Simulation summary

DFT-r2SCAN predicts that defect complex of an oxygen vacancy and an added sulfur atom near the a-HfO2/a-In3GaZn2O8 heterointerface (0.1 Å into the amorphous HfO2 from interface 1) (remark: one site in one model; one charge is only metastable; the glass itself may hold the carrier; the defect moves or rebonds away from this site; includes a wider rearrangement of the stack; its depth differs with its charge; the same calculation in HSE06 missed its lab check) has an E_t − E_v (+5/+4), a-In3GaZn2O8 of -0.27 eV.